formula & symmetry & theory & result \\
\hline
La-Ga-Bi compound La$_{5}$Ga$_{2}$Bi & I4/mcm & r2SCAN & (ρλ)_max (worst transport axis) 47.8 ×10⁻¹⁶ Ω m²; spin polarization of the current 11 % \\
lanthanum hafnium platinum silicide La$_{2}$HfPt$_{4}$Si$_{3}$ & P-4m2 & r2SCAN & (ρλ)_max (worst transport axis) 42.3 ×10⁻¹⁶ Ω m² \\